Computed values

## NiAs-type MoN
r²SCAN results
nearest neighbours (Mo–N): 2.17 Å

## Ti5Zn3 (space group P4/mmm)
r²SCAN results
colour CIELAB (L*): 80
colour CIELAB (a*): 3
colour CIELAB (b*): 3
colour CIELAB (C*): 4

## Sr3Pt8Au (space group R3m)
r²SCAN results
shear modulus: 56.0 GPa
Young's modulus: 148 GPa
Poisson ratio: 0.32
density: 14.6 g/cm³
hydrostatic bulk modulus: 141 GPa
universal anisotropy index: 0.16

## Ba₂S₂Se₂Si (space group P2₁/m)
r²SCAN+rVV10 shifted to the HSE06 gap results
refractive index at 589 nm (at 31° from a): 2.35
refractive index at 589 nm (at 11° from c): 2.36
refractive index at 589 nm (along b): 2.39